{"compound": "cyclo[C(O)CHCHCHCHCH]* → cyclo[CCHCHCHCHCH]* + O* on Rh(100)", "method": "harmonic transition-state theory on r²SCAN+rVV10//rev-vdW-DF2", "remark": "the same calculation in rev-vdW-DF2 missed its lab check on barriers", "decadic logarithm of the forward rate coefficient in s⁻¹ at 200 °C": -5.2, "decadic logarithm of the forward rate coefficient in s⁻¹ at 300 °C": -2.0, "decadic logarithm of the forward rate coefficient in s⁻¹ at 400 °C": 0.2, "log10 of the reverse reaction rate per site in s⁻¹ at unit coverages and 300 °C": 3.0}
{"compound": "reaction Al(C2H5)3* → Al(C2H5)2* + C2H5* on Al/Sc-terminated Al3Sc(111) precovered with 2.5 Me-amd per nm²", "system": "2.03 nm² cell, Me-amd: N,N'-dimethylacetamidinate", "method": "harmonic transition-state theory on RPBE//rev-vdW-DF2", "remark": "the layer rearranges into a higher form than its reference, and a lower one may exist; may be too fast, as any rise to the separated fragments isn't counted; the reactant is unbound in this method, so this means little", "decadic logarithm of the forward rate coefficient in s⁻¹ at 200 °C": 6.3, "decadic logarithm of the forward rate coefficient in s⁻¹ at 300 °C": 7.5, "decadic logarithm of the forward rate coefficient in s⁻¹ at 400 °C": 8.3}
{"compound": "dissociation of adsorbed Al(CH3CH(CH2)CH3)F into adsorbed AlF and adsorbed CH3CH(CH2)CH3 on Al-terminated D023-ZrAl3(110)", "method": "harmonic transition-state theory on r²SCAN+rVV10//rev-vdW-DF2", "remark": "the same calculation in rev-vdW-DF2 missed its lab check on barriers", "decadic logarithm of the forward rate coefficient in s⁻¹ at 200 °C": 6.7, "decadic logarithm of the forward rate coefficient in s⁻¹ at 300 °C": 7.8, "decadic logarithm of the forward rate coefficient in s⁻¹ at 400 °C": 8.5, "log10 of the reverse reaction rate per site in s⁻¹ at unit coverages and 300 °C": 11.6}
{"compound": "the reaction (CH3)2NNH2* → CH3N(CH2)NH2* + H* on Ru(0001) precovered with 2.5 acac per nm²", "system": "1.59 nm² cell, acac: acetylacetonate", "method": "harmonic transition-state theory on rev-vdW-DF2", "remark": "this method missed its lab check on clean surfaces' barriers; may be too fast, as any rise to the separated fragments isn't counted", "decadic logarithm of the forward rate coefficient in s⁻¹ at 200 °C": 9.8, "decadic logarithm of the forward rate coefficient in s⁻¹ at 300 °C": 10.4, "decadic logarithm of the forward rate coefficient in s⁻¹ at 400 °C": 10.7}
{"compound": "dissociation of adsorbed CH3CH(CH3)OH to adsorbed CH3CH(CH3)O and H on Mo(110) with 2.3 preadsorbed acetylacetonate ligands per nm²", "system": "1.75 nm² cell, acac: acetylacetonate", "method": "harmonic transition-state theory on r²SCAN+rVV10//rev-vdW-DF2", "remark": "the same calculation in rev-vdW-DF2 missed its lab check on clean surfaces' barriers; the layer has a lower arrangement that the search missed; may be too fast, as any rise to the separated fragments isn't counted", "decadic logarithm of the forward rate coefficient in s⁻¹ at 200 °C": 11.9, "decadic logarithm of the forward rate coefficient in s⁻¹ at 300 °C": 12.1, "decadic logarithm of the forward rate coefficient in s⁻¹ at 400 °C": 12.3}
{"compound": "dissociation of adsorbed NH2N into adsorbed NH2 and N on Pt(111)", "method": "harmonic transition-state theory on optB88-vdW//rev-vdW-DF2", "remark": "the same calculation in rev-vdW-DF2 missed its lab check on barriers", "decadic logarithm of the forward rate coefficient in s⁻¹ at 200 °C": 2.7, "decadic logarithm of the forward rate coefficient in s⁻¹ at 300 °C": 4.5, "decadic logarithm of the forward rate coefficient in s⁻¹ at 400 °C": 5.8, "log10 of the reverse reaction rate per site in s⁻¹ at unit coverages and 300 °C": 0.6}
{"compound": "reaction Hf(cyclo[CCHCHCHCH])(CH3)2(Cp)* → Hf(CH3)2(Cp)* + cyclo[CCHCHCHCH]* on Hf/N-terminated HfN(100)", "method": "harmonic transition-state theory on r²SCAN+rVV10//rev-vdW-DF2", "remark": "the same calculation in rev-vdW-DF2 missed its lab check on barriers; a much lower path may exist", "decadic logarithm of the forward rate coefficient in s⁻¹ at 200 °C": -14.3, "decadic logarithm of the forward rate coefficient in s⁻¹ at 300 °C": -9.5, "decadic logarithm of the forward rate coefficient in s⁻¹ at 400 °C": -6.2, "log10 of the reverse reaction rate per site in s⁻¹ at unit coverages and 300 °C": -8.6}
{"compound": "surface reaction IrCl(CO)3_ads → IrCl(CO)2_ads + CO_ads on Ir(111) with a B precoverage of 21.3 × 10¹⁴ atoms/cm²", "system": "1.03 nm² cell", "method": "harmonic transition-state theory on RPBE//rev-vdW-DF2", "remark": "the surface itself rearranges; an adsorbed state may be short-lived; the barrier may be too high, as the path starts above the reactants' lowest state; the search may have missed a lower arrangement of the layer; may be too fast, as any rise to the separated fragments isn't counted", "decadic logarithm of the forward rate coefficient in s⁻¹ at 200 °C": 10.0, "decadic logarithm of the forward rate coefficient in s⁻¹ at 300 °C": 11.0, "decadic logarithm of the forward rate coefficient in s⁻¹ at 400 °C": 11.8}
{"compound": "reaction TaH2(NH2)Cp2* → TaH2Cp2* + NH2* on N-terminated ε-TaN(10-11)", "method": "harmonic transition-state theory on RPBE//rev-vdW-DF2", "remark": "the barrier may be too low, as DFT didn't follow the whole path", "decadic logarithm of the forward rate coefficient in s⁻¹ at 200 °C": 8.2, "decadic logarithm of the forward rate coefficient in s⁻¹ at 300 °C": 9.2, "decadic logarithm of the forward rate coefficient in s⁻¹ at 400 °C": 9.9}
{"compound": "reaction Mo(C6H6)2* → Mo(cyclo[CCHCHCHCHCH])(C6H6)* + H* on Mo/Si-terminated tetragonal MoSi2(110)", "method": "harmonic transition-state theory on optB88-vdW//rev-vdW-DF2", "remark": "the same calculation in rev-vdW-DF2 missed its lab check on barriers", "decadic logarithm of the forward rate coefficient in s⁻¹ at 200 °C": 9.4, "decadic logarithm of the forward rate coefficient in s⁻¹ at 300 °C": 9.9, "decadic logarithm of the forward rate coefficient in s⁻¹ at 400 °C": 10.3, "log10 of the reverse reaction rate per site in s⁻¹ at unit coverages and 300 °C": -7.5, "log10 of the reaction probability per incident gas molecule at 300 °C": 0.0}
{"compound": "reaction Co(Me-amd)2* → Co(CH3NC(CH2)NCH3)(Me-amd)* + H* on Si-terminated CoSi2(111) precovered with 8.1 H per nm²", "system": "1.49 nm² cell, Me-amd: N,N'-dimethylacetamidinate", "method": "harmonic transition-state theory on rev-vdW-DF2", "remark": "this method missed its lab check on clean surfaces' barriers; it may split as it lands; the layer has a lower arrangement that the search missed; may be too fast, as any rise to the separated fragments isn't counted", "decadic logarithm of the forward rate coefficient in s⁻¹ at 200 °C": -1.7, "decadic logarithm of the forward rate coefficient in s⁻¹ at 300 °C": 0.6, "decadic logarithm of the forward rate coefficient in s⁻¹ at 400 °C": 2.3}
{"compound": "the reaction Ru(acac)2(CO)2* → Ru(acac)2(CO)* + CO* on Al-terminated RuAl(100) precovered with 4.3 C2H5 per nm²", "system": "1.61 nm² cell, acac: acetylacetonate", "method": "harmonic transition-state theory on optB88-vdW//rev-vdW-DF2", "remark": "the same calculation in rev-vdW-DF2 missed its lab check on clean surfaces' barriers; may be too fast, as any rise to the separated fragments isn't counted", "decadic logarithm of the forward rate coefficient in s⁻¹ at 200 °C": -10.1, "decadic logarithm of the forward rate coefficient in s⁻¹ at 300 °C": -6.1, "decadic logarithm of the forward rate coefficient in s⁻¹ at 400 °C": -3.3, "log10 of the reactive sticking coefficient at 300 °C, neglecting site blocking by the layer": -11.4}
{"compound": "CH2CCH* → CH2CC* + H*, Al/Cu-terminated η2-CuAl(001), axes b < c < a", "method": "harmonic transition-state theory on optB88-vdW//rev-vdW-DF2", "remark": "the same calculation in rev-vdW-DF2 missed its lab check on barriers", "decadic logarithm of the forward rate coefficient in s⁻¹ at 200 °C": 1.3, "decadic logarithm of the forward rate coefficient in s⁻¹ at 300 °C": 3.4, "decadic logarithm of the forward rate coefficient in s⁻¹ at 400 °C": 4.9, "log10 of the reverse reaction rate per site in s⁻¹ at unit coverages and 300 °C": 6.9}
{"compound": "elementary step Si3H8* → SiH3SiH2SiH2* + H* on the Si-terminated (210) surface of HfSi (cell with b < c < a)", "method": "harmonic transition-state theory on rev-vdW-DF2", "remark": "this method missed its lab check on barriers; an adsorbate has partly split", "decadic logarithm of the forward rate coefficient in s⁻¹ at 200 °C": 10.8, "decadic logarithm of the forward rate coefficient in s⁻¹ at 300 °C": 11.2, "decadic logarithm of the forward rate coefficient in s⁻¹ at 400 °C": 11.6, "log10 of the reverse reaction rate per site in s⁻¹ at unit coverages and 300 °C": 9.3}
{"compound": "the reaction [CH3][N]1[SiH]2[N]([CH3])[C]12[CH3]* → cyclo[C(CH3)(NCH3)N(CH3)SiH]* on Ni/Si-terminated NiSi(010) (axes b < a < c)", "method": "harmonic transition-state theory on optB88-vdW//rev-vdW-DF2", "remark": "the same calculation in rev-vdW-DF2 missed its lab check on barriers; a pose with a barely broken bond is lower; it probably has a faster way to split; further bonds break past the saddle", "decadic logarithm of the forward rate coefficient in s⁻¹ at 200 °C": 8.7, "decadic logarithm of the forward rate coefficient in s⁻¹ at 300 °C": 9.6, "decadic logarithm of the forward rate coefficient in s⁻¹ at 400 °C": 10.2}
{"compound": "reaction Ti(N(CH3)2)2Cl2* → Ti(CH3NCH2)(N(CH3)2)Cl2* + H* on Al-terminated γ-TiAl(110) precovered with 17.5 Al per nm²", "system": "1.37 nm² cell", "method": "harmonic transition-state theory on RPBE//rev-vdW-DF2", "remark": "the barrier may be too high, as the path starts above the reactants' lowest state; the barrier may be too low, as DFT didn't follow the whole path; may be too fast, as any rise to the separated fragments isn't counted; the reactant is unbound in this method, so this means little", "decadic logarithm of the forward rate coefficient in s⁻¹ at 200 °C": 5.9, "decadic logarithm of the forward rate coefficient in s⁻¹ at 300 °C": 7.2, "decadic logarithm of the forward rate coefficient in s⁻¹ at 400 °C": 8.1}
{"compound": "SiHCl3* → SiCl3* + H* on the Si-terminated NiSi2(111) surface with 1.7 PF3/nm² preadsorbed", "system": "1.15 nm² cell", "method": "harmonic transition-state theory on optB88-vdW//rev-vdW-DF2", "remark": "the same calculation in rev-vdW-DF2 missed its lab check on clean surfaces' barriers; may be too fast, as any rise to the separated fragments isn't counted", "decadic logarithm of the forward rate coefficient in s⁻¹ at 200 °C": 8.1, "decadic logarithm of the forward rate coefficient in s⁻¹ at 300 °C": 8.8, "decadic logarithm of the forward rate coefficient in s⁻¹ at 400 °C": 9.3, "log10 of the reactive sticking coefficient at 300 °C, neglecting site blocking by the layer": -2.3}
{"compound": "dissociation of adsorbed Ni(CO)3 into adsorbed Ni(CO)2 and CO on the Al-terminated NiAl(100) surface", "method": "harmonic transition-state theory on rev-vdW-DF2", "remark": "this method missed its lab check on barriers", "decadic logarithm of the forward rate coefficient in s⁻¹ at 200 °C": 12.5, "decadic logarithm of the forward rate coefficient in s⁻¹ at 300 °C": 12.5, "decadic logarithm of the forward rate coefficient in s⁻¹ at 400 °C": 12.5, "log10 of the reverse reaction rate per site in s⁻¹ at unit coverages and 300 °C": 1.1}
{"compound": "SiHI2* dissociation into SiI2* and H* on Si-terminated Mo3Si(110) with 5.9 preadsorbed O atoms per nm²", "system": "1.35 nm² cell", "method": "harmonic transition-state theory on optB88-vdW//rev-vdW-DF2", "remark": "the same calculation in rev-vdW-DF2 missed its lab check on clean surfaces' barriers; the layer rearranges into a higher form than its reference, and a lower one may exist", "decadic logarithm of the forward rate coefficient in s⁻¹ at 200 °C": 2.5, "decadic logarithm of the forward rate coefficient in s⁻¹ at 300 °C": 4.4, "decadic logarithm of the forward rate coefficient in s⁻¹ at 400 °C": 5.7}
{"compound": "CH2CHCH* → CHCHCH* + H* on the Al-terminated Ni2Al3(10-11) surface", "method": "harmonic transition-state theory on r²SCAN+rVV10//rev-vdW-DF2", "remark": "the same calculation in rev-vdW-DF2 missed its lab check on barriers", "decadic logarithm of the forward rate coefficient in s⁻¹ at 200 °C": 1.3, "decadic logarithm of the forward rate coefficient in s⁻¹ at 300 °C": 3.4, "decadic logarithm of the forward rate coefficient in s⁻¹ at 400 °C": 4.9, "log10 of the reverse reaction rate per site in s⁻¹ at unit coverages and 300 °C": -0.5}
{"compound": "reaction WOF4* + Si* → WOF3* + SiF* on Si-terminated tetragonal WSi2(112) precovered with 12.9 O per nm²", "system": "1.24 nm² cell", "method": "harmonic transition-state theory on r²SCAN+rVV10//rev-vdW-DF2", "remark": "the same calculation in rev-vdW-DF2 missed its lab check on clean surfaces' barriers; the surface itself rearranges; it may split as it lands; the layer rearranges into a higher form than its reference, and a lower one may exist; the barrier may be too high, as the path starts above the reactants' lowest state; may include a further rebuilding of the surface", "log10 of the forward rate coefficient in s⁻¹ per surface site at 200 °C, for unit coverages of the reactants": -16.5, "log10 of the forward rate coefficient in s⁻¹ per surface site at 300 °C, for unit coverages of the reactants": -11.3, "log10 of the forward rate coefficient in s⁻¹ per surface site at 400 °C, for unit coverages of the reactants": -7.7}
{"compound": "the reaction Co(CH2CHCH2)(CO)3* → Co(CO)3* + CH2CHCH2* on Co/Si-terminated CoSi(100) precovered with 15.4 H per nm²", "system": "1.56 nm² cell", "method": "harmonic transition-state theory on rev-vdW-DF2", "remark": "this method missed its lab check on clean surfaces' barriers; an adsorbed state may be short-lived; DFT didn't follow the whole path; may be too fast, as any rise to the separated fragments isn't counted", "decadic logarithm of the forward rate coefficient in s⁻¹ at 200 °C": 5.8, "decadic logarithm of the forward rate coefficient in s⁻¹ at 300 °C": 7.1, "decadic logarithm of the forward rate coefficient in s⁻¹ at 400 °C": 8.1}
{"compound": "reaction Al(CH3)2Cl* → Al(CH3)Cl* + CH3* on Al-terminated θ-CuAl2(001) precovered with 2.2 dmap per nm²", "system": "1.83 nm² cell, dmap: 1-dimethylamino-2-propoxide", "method": "harmonic transition-state theory on optB88-vdW//rev-vdW-DF2", "remark": "the same calculation in rev-vdW-DF2 missed its lab check on clean surfaces' barriers; the surface itself rearranges; the layer rearranges into a higher form than its reference, and a lower one may exist; getting through the layer probably has a higher barrier; may be too fast, as any rise to the separated fragments isn't counted", "decadic logarithm of the forward rate coefficient in s⁻¹ at 200 °C": 5.6, "decadic logarithm of the forward rate coefficient in s⁻¹ at 300 °C": 6.9, "decadic logarithm of the forward rate coefficient in s⁻¹ at 400 °C": 7.7, "log10 of the reactive sticking coefficient at 300 °C, neglecting site blocking by the layer": 0.0}